First-principles data

1. amorphous InGaZnO4 of low density (5.24 g/cm³), O atom (of a hydroxyl; neighbours Zn at 1.90 Å (which has 4 O), In at 2.14 Å (5 O); H at 0.972 Å; 0.97 Å from the defect) at interstitial H (charge +1; as a hydroxyl; nearest metals Zn at 2.5 Å, In at 2.7 Å, Zn at 3.0 Å, Zn at 3.1 Å and Ga at 3.4 Å), 1 eV broadening, energy scale calibrated to ZnO's measured peak: LAK with a full core hole on r2SCAN geometries (remark: such values missed their lab check; a learned potential made the glass; includes a lasting rearrangement of the glass) onset of the O K-edge absorption (where the cross-section reaches 0.25 Mb) 533.29 eV, centroid of the O K-edge absorption (over 528 to 548 eV) 539.12 eV, peak energy of the O K-edge absorption (1st of 2 peaks) 537.5 eV, peak energy of the O K-edge absorption (2nd of 2 peaks) 545.2 eV
2. amorphous mixed oxide of indium, gallium and zinc in the atomic proportions 1:1:2, O atom (neighbours Ga at 1.79 Å (which has 4 O), Ga at 1.80 Å (4 O)), undefected host, quenched structure no. 7, broadening width 1 eV, energies corrected to reproduce the experimental peak in ZnO: r2SCAN with half a core hole (remark: such values missed their lab check; a learned potential made the glass) onset of the O K-edge absorption (where the cross-section reaches 0.25 Mb) 531.96 eV, centroid of the O K-edge absorption (over 528 to 548 eV) 538.68 eV, peak energy of the O K-edge absorption (1st of 2 peaks) 535.1 eV, peak energy of the O K-edge absorption (2nd of 2 peaks) 539.4 eV
3. amorphous In-Ga-Zn oxide (In:Ga:Zn = 2:1:3), O atom (of a hydroxyl; neighbours Ga at 2.02 Å (which has 6 O), Zn at 2.08 Å (4 O); H at 0.987 Å; 0.99 Å from the defect) at interstitial H (charge +1; as a hydroxyl; nearest metals Zn at 2.3 Å, Ga at 2.5 Å, Ga at 2.6 Å, In at 2.6 Å and In at 2.9 Å), 1 eV broadening, energy scale calibrated to ZnO's measured peak: LAK with a full core hole on r2SCAN geometries (remark: such values missed their lab check; a learned potential made the glass) onset of the O K-edge absorption (where the cross-section reaches 0.25 Mb) 533.58 eV, centroid of the O K-edge absorption (over 528 to 548 eV) 539.23 eV, peak energy of the O K-edge absorption (1st of 2 peaks) 537.1 eV, peak energy of the O K-edge absorption (2nd of 2 peaks) 540.8 eV
4. amorphous In-Ga-O with In:Ga = 2:1, O atom (neighbours In at 2.05 Å (which has 6 O), In at 2.12 Å (6 O), In at 2.17 Å (6 O), In at 2.65 Å (5 O); 2.75 Å from the defect) at an O vacancy (charge 0; the missing O was bonded to 2 In and 1 Ga; nearest metals In at 1.6 Å, Ga at 1.7 Å, In at 2.6 Å, In at 3.3 Å and In at 3.6 Å), spectrum broadened by 1 eV, photon energies calibrated using the experimental ZnO peak: LAK with a full core hole on r2SCAN geometries (remark: such values missed their lab check; a learned potential made the glass) onset of the O K-edge absorption (where the cross-section reaches 0.25 Mb) 531.14 eV, centroid of the O K-edge absorption (over 528 to 548 eV) 538.17 eV, peak energy of the O K-edge absorption (1st of 3 peaks) 533.8 eV, peak energy of the O K-edge absorption (2nd of 3 peaks) 536.7 eV, peak energy of the O K-edge absorption (3rd of 3 peaks) 539.4 eV
5. amorphous mixed oxide of indium, gallium and zinc in the atomic proportions 2:3:1, O atom (neighbours Ga at 1.82 Å (which has 5 O), Ga at 1.86 Å (5 O), In at 2.07 Å (5 O); 3.01 Å from the defect) at an O vacancy (charge 0; the missing O was bonded to 1 In and 2 Ga; nearest metals Ga at 1.6 Å, Ga at 1.6 Å, In at 2.3 Å, Ga at 3.5 Å and Ga at 3.8 Å), spectrum broadened by 1 eV, photon energies calibrated using the experimental ZnO peak: r2SCAN with half a core hole (remark: such values missed their lab check; a learned potential made the glass) onset of the O K-edge absorption (where the cross-section reaches 0.25 Mb) 531.22 eV, centroid of the O K-edge absorption (over 528 to 548 eV) 539.60 eV, peak energy of the O K-edge absorption (1st of 3 peaks) 534.5 eV, peak energy of the O K-edge absorption (2nd of 3 peaks) 539.5 eV, peak energy of the O K-edge absorption (3rd of 3 peaks) 542.2 eV
6. amorphous In-Ga oxide (In:Ga = 1:2), O atom (neighbours Ga at 1.93 Å (which has 4 O), In at 2.17 Å (5 O), In at 2.25 Å (5 O), In at 2.37 Å (6 O)), defect-free, quenched sample 4, 1 eV broadening, energy scale calibrated to ZnO's measured peak: LAK with a full core hole on r2SCAN geometries (remark: such values missed their lab check; a learned potential made the glass) onset of the O K-edge absorption (where the cross-section reaches 0.25 Mb) 532.20 eV, centroid of the O K-edge absorption (over 528 to 548 eV) 538.10 eV, peak energy of the O K-edge absorption (1st of 3 peaks) 533.5 eV, peak energy of the O K-edge absorption (2nd of 3 peaks) 536.5 eV, peak energy of the O K-edge absorption (3rd of 3 peaks) 538.4 eV
7. amorphous In-Ga oxide (In:Ga = 1:5), O atom (neighbours Ga at 1.86 Å (which has 4 O), Ga at 1.88 Å (5 O), Ga at 2.20 Å (5 O)), defect-free, quenched sample 8, 1 eV broadening, energy scale calibrated to ZnO's measured peak: LAK with a full core hole on r2SCAN geometries (remark: such values missed their lab check; a learned potential made the glass) onset of the O K-edge absorption (where the cross-section reaches 0.25 Mb) 532.60 eV, centroid of the O K-edge absorption (over 528 to 548 eV) 538.62 eV, peak energy of the O K-edge absorption (1st of 4 peaks) 534.5 eV, peak energy of the O K-edge absorption (2nd of 4 peaks) 539.3 eV, peak energy of the O K-edge absorption (3rd of 4 peaks) 542.6 eV, peak energy of the O K-edge absorption (4th of 4 peaks) 544.7 eV
8. amorphous In-Zn-O with In:Zn = 5:1, O atom (neighbours In at 2.10 Å (which has 5 O), In at 2.14 Å (5 O), In at 2.20 Å (5 O), In at 2.55 Å (7 O)), undefected host, quenched structure no. 3, broadening width 1 eV, energies corrected to reproduce the experimental peak in ZnO: r2SCAN with a full core hole (remark: such values missed their lab check; a learned potential made the glass) onset of the O K-edge absorption (where the cross-section reaches 0.25 Mb) 531.57 eV, centroid of the O K-edge absorption (over 528 to 548 eV) 537.85 eV, peak energy of the O K-edge absorption (1st of 2 peaks) 533.2 eV, peak energy of the O K-edge absorption (2nd of 2 peaks) 537.7 eV
9. amorphous In-Zn-O with In:Zn = 1:5, O atom (neighbours Zn at 1.97 Å (which has 4 O), Zn at 1.98 Å (5 O), Zn at 2.07 Å (4 O), In at 2.16 Å (5 O); 2.86 Å from the defect) at an O vacancy (charge +2; the missing O was bonded to 2 In and 2 Zn; nearest metals In at 1.8 Å, Zn at 2.2 Å, Zn at 2.5 Å, In at 2.9 Å and Zn at 3.2 Å), spectrum broadened by 1 eV, photon energies calibrated using the experimental ZnO peak: r2SCAN with a full core hole (remark: such values missed their lab check; a learned potential made the glass) onset of the O K-edge absorption (where the cross-section reaches 0.25 Mb) 530.27 eV, centroid of the O K-edge absorption (over 528 to 548 eV) 538.71 eV, peak energy of the O K-edge absorption (1st of 5 peaks) 530.6 eV, peak energy of the O K-edge absorption (2nd of 5 peaks) 534.7 eV, peak energy of the O K-edge absorption (3rd of 5 peaks) 538.4 eV, peak energy of the O K-edge absorption (4th of 5 peaks) 542.3 eV